Computed values

formula; symmetry; case; theory; remark; result
monoclinic ZrO2; P2_1/c, #14; F_O-Y_Zr complex, charge -1, spin 1/2, on the O site with 3 Zr at a mean 2.09 Å, about C1 symmetry, nucleus: Zr with 7 O at 2.08 to 2.26 Å, 3.24 Å from the atom with the most spin; HSE06; not checked against measurements; "e²qQ/h (⁹¹Zr) -15.1 MHz; EFG asymmetry parameter η 0.45"
HfZrO4; Pc; Ga on Hf's site next to La on Zr's site, polar orthorhombic phase, Hf and Zr in alternate (001) planes, charge -1, spin 1/2, about C1 symmetry, nucleus: Zr with 7 O at 2.05 to 2.30 Å, 2.15 Å from the atom with the most spin; HSE06; this charge is never the stable one; "e²qQ/h (⁹¹Zr) 36.3 MHz; EFG asymmetry parameter η 0.10; integrated spin magnetization in the atom's Voronoi volume -0.019 electrons; s contribution to the site's PAW-sphere spin magnetisation -0.003 electrons; PAW-sphere p spin population of the atom -0.001 electrons; integrated d spin density inside the atomic PAW sphere -0.015 electrons"